DFT results

vdW-DF-cx predicts that ordered ZnSe₀.₅Te₀.₅ in No. 122 has a hole mass (harmonic mean over directions) of 0.216 m_e.

HISS+SOC gives Ca₂Mg₂PAsI₂ in No. 10 a hole mass (harmonic mean over directions) of 0.401 m_e.

DFT (r2SCAN) gives LiInS₂ in No. 164 (remark: doubtful) a hole mass (harmonic mean over directions) of 0.624 m_e.

DFT (PBEsol) gives LiAgB₂S₄ in No. 82 a hole mass (harmonic mean over directions) of 0.973 m_e, a shear modulus (Hill average) of 37.12 GPa, a Young's modulus (Hill average) of 97.74 GPa, a highest zone-centre vibration of the computed cell of 670.7 cm⁻¹, an energy of mixing from LiBS2 and AgBS2 in the I-42d structure of -2.260 meV/atom and a Poisson's ratio (Hill average) of 0.316.

DFT (PBEsol) predicts that CaMgSn₂O₆ in No. 146 (remark: doubtful) has a hole mass (harmonic mean over directions) of 2.931 m_e.

BEEF-vdW gives Y₄S₄TeSe in No. 12 a hole mass (harmonic mean over directions) of 0.814 m_e and a highest zone-centre vibration of the computed cell of 311.1 cm⁻¹.

HSE12 predicts that LiCuSc₂S₄ in No. 121 (remark: doubtful) has a hole mass (harmonic mean over directions) of 2.116 m_e.

DFT (r2SCAN) gives Mg₄HgSTe₄ in No. 160 a hole mass (harmonic mean over directions) of 0.286 m_e.

DFT (PBEsol) gives CsGaC2S6 in R-3 a hole mass (harmonic mean over directions) of 1.126 m_e, a shear modulus (Hill average) of 11.69 GPa, a Young's modulus (Hill average) of 30.57 GPa, an elastic constant C11 of 60.10 GPa and an elastic constant C12 of 12.15 GPa.

DFT (PBEsol) predicts that SrSnN2O8 in C2/m (remark: doubtful) has a hole mass (harmonic mean over directions) of 2.311 m_e.

DFT (PBEsol) gives Ba2Sr2AsSbI2 in P2/m (remark: doubtful) a hole mass (harmonic mean over directions) of 0.554 m_e.

SCAN+rVV10 gives AuInI₄ in No. 82 a hole mass (harmonic mean over directions) of 0.780 m_e.

vdW-DF-C09 gives LuSeCl in No. 216 a hole mass (harmonic mean over directions) of 0.580 m_e, a shear modulus (Hill average) of 19.39 GPa, a Young's modulus (Hill average) of 53.44 GPa, an elastic constant C11 of 164.6 GPa and an elastic constant C12 of 27.46 GPa.

DFT (r2SCAN) predicts that CaCdPH in No. 166 has a hole mass (harmonic mean over directions) of 0.289 m_e.

DFT (PBEsol) predicts that CsAlSeS in No. 40 (remark: doubtful) has a hole mass (harmonic mean over directions) of 2.398 m_e.

DFT (PBEsol) gives MgLuNS in P4/mmm a hole mass (harmonic mean over directions) of 0.290 m_e, a shear modulus (Hill average) of 88.87 GPa, a Young's modulus (Hill average) of 213.5 GPa, an elastic constant C11 of 288.6 GPa and an elastic constant C12 of 69.39 GPa.

r2SCAN+D3(BJ) predicts that La₃YTeSe₃At₄ in No. 8 has a hole mass (harmonic mean over directions) of 0.659 m_e, a highest zone-centre vibration of the computed cell of 180.2 cm⁻¹ and an energy of mixing from La4TeSe3At4 and Y4TeSe3At4 in the Cm structure of 12.35 meV/atom.

r2SCAN+D3(BJ) gives Cs₂NaAlBrF₅ in No. 107 a hole mass (harmonic mean over directions) of 1.022 m_e and a highest zone-centre vibration of the computed cell of 590.2 cm⁻¹.

HLE16 predicts that LiBSiS4 in I-4 has a hole mass (harmonic mean over directions) of 0.863 m_e.

hybrid DFT (HSE06) gives CoP₂O₆ in No. 162 (remark: not the ground state; doubtful) a hole mass (harmonic mean over directions) of 7.768 m_e.

v2-sregTM predicts that double perovskite Ba₂MgTeO₆ (remark: doubtful) has a hole mass (harmonic mean over directions) of 1.274 m_e.

DFT (PBEsol) predicts that Ca₄N₂ClI in No. 166 has a hole mass (harmonic mean over directions) of 0.571 m_e, a shear modulus (Hill average) of 38.94 GPa, a Young's modulus (Hill average) of 95.97 GPa, an elastic constant C11 of 127.6 GPa and an elastic constant C12 of 36.84 GPa.

DFT (PBEsol) predicts that BaAg2Cl8 in I422 (remark: doubtful) has a hole mass (harmonic mean over directions) of 2.550 m_e.

r2SCAN-L predicts that NbPtGa in F-43m (remark: doubtful) has a hole mass (harmonic mean over directions) of 0.209 m_e.

DFT (r2SCAN) predicts that KRhO₂ in No. 227 (remark: doubtful) has a hole mass (harmonic mean over directions) of 5.394 m_e.

DFT (PBEsol) predicts that GaAlPSb in No. 17 has a hole mass (harmonic mean over directions) of 0.151 m_e, a shear modulus (Hill average) of 37.10 GPa, a Young's modulus (Hill average) of 93.71 GPa, a highest zone-centre vibration of the computed cell of 383.6 cm⁻¹, a Poisson's ratio (Hill average) of 0.263 and a Vickers hardness (empirical estimate) of 5.602 GPa.

r2SCAN+D3(BJ) predicts that In2TeSe in R3m has a hole mass (harmonic mean over directions) of 0.164 m_e.

r2SCAN+rVV10 predicts that In₄Al₂PAs₅ in No. 156 has a hole mass (harmonic mean over directions) of 0.179 m_e.

PBEsol+D3(BJ) predicts that SrSnSO6 in P312 has a hole mass (harmonic mean over directions) of 4.034 m_e.

DFT-LDA gives BiSb₃Se₄Te₂ in No. 160 a hole mass (harmonic mean over directions) of 0.308 m_e.

DFT (PBEsol) predicts that MgSnF₆ in No. 12 (remark: doubtful) has a hole mass (harmonic mean over directions) of 3.514 m_e.

mBJ predicts that Mg₄TeO₃ in No. 186 has a hole mass (harmonic mean over directions) of 1.244 m_e.